Simulation summary

r2SCAN gives YTaAl4 (space group F-43m) a ΔHf of -0.36 eV per atom.
PBEsol gives RbInO2 (space group R-3m, #166) a ΔHf of -1.58 eV per atom.
r2SCAN+SOC gives Hf4AlSnC2 (space group P-6m2) a ΔHf of -0.83 eV per atom.
r2SCAN+rVV10 gives ordered Hf0.75Ti0.25N (space group Cmmm, #65) a ΔHf of -2.05 eV per atom.
LDA gives SrCa2Bi2 (space group P-3m1) a ΔHf of -0.96 eV per atom.
PBEsol predicts that Ba2TiSnO6 (space group Fm-3m, #225) has a ΔHf of -2.81 eV per atom.
LAK predicts that HfMg5 (space group Cmmm, #65) (remark: doubtful: it includes the strain energy of another functional's geometry) has a ΔHf of 0.12 eV per atom.
r2SCAN+rVV10 gives CaMg3H4N4 (space group P2, #3) a ΔHf of -0.74 eV per atom.
WC predicts that ordered HgSe0.75Te0.25 (space group R3m, #160) (remark: doubtful: it includes the strain energy of another functional's geometry) has a ΔHf of -0.15 eV per atom.
vdW-DF3-opt2 gives SnGeSi4 (space group P3m1, #156) a ΔHf of 0.10 eV per atom.
r2SCAN gives MgHfSiO5 (space group C2/c) a ΔHf of -3.26 eV per atom.
r2SCAN gives Ag3SO4F (space group P-43m) a ΔHf of -1.02 eV per atom.